ωB97M-V/SMD//B3LYP-D4 run on second TS in the aqueous Ti-O bond-breaking reaction between HF and the TiF₃-OTi(OH)₃ cluster model of TiO₂, 3 further explicit waters, etchant at 1 mol/L, a path on which the metal first binds the new group; at this point: H transfer finished: WBI of the Ti–O bond to the leaving group = 0.46, IAO-derived charge of the titanium center = 1.64 e, IAO partial charge of the leaving oxygen atom = -0.77 e
ωB97M-V/SMD//B3LYP-D4 run on intermediate for Ti-O bond breaking in aqueous HF etching of TiO₂ (cluster model Ti(OH)₃-OTi(OH)₃), 1 further explicit water, etchant at 1 mol/L, a path on which the metal first binds the new group; at this point: with the bond whole and a new group other than water on the metal finished: WBI of the Ti–O bond to the leaving group = 0.69, IAO-derived charge of the titanium center = 1.52 e, IAO partial charge of the leaving oxygen atom = -0.74 e, Wiberg bond index of the newly formed Ti–F bond = 0.67